## K3 Nb2 O9 Ta1 [P4mm], +1% uniaxial strain along [110]
HSE06@PBE results
theoretical direct gap E$_g$,dir: 4.147 eV